{"compound": "low-density a-InGaZnO4 model with ρ = 4.75 g·cm⁻³", "system": "O atom (bonded to 2 Ga and 1 Zn at 1.83 to 1.99 Å) (the lower in coupling of 2 such), non-defective cell, melt-quench realization 4", "method": "HSE06 on r2SCAN geometries", "remark": "such values missed their lab check; a learned potential made the glass; the sign means little, as η is near 1", "¹⁷O NMR quadrupolar coupling parameter C_Q [MHz]": -4.29}